Calculated properties

Calculations on the reaction [C4H7O2]* + MoCl5 → Cl* + [C4H7O2]MoCl4 at a full inhibitor layer of butanoic acid (bound by nPrCOOH + OH* → C4H7O2* + H2O; 3.4 per nm²), less one molecule per cell, on amorphous SiO₂ with 4.1 OH per 100 Å² of surface (1.45 nm² surface unit cell) with optB88-vdW//r²SCAN+rVV10 (remark: not checked against measurements; one patch of a glass that a learned potential made; the slab has a lower form) yield a transition-state energy relative to the separated reactants of 0.47 eV, an activation barrier from the adsorbed state of 1.80 eV, an energy of the adsorbed products relative to the separated reactants of -1.00 eV and a reaction energy to the fully separated products, referenced to the separated reactants of 0.32 eV.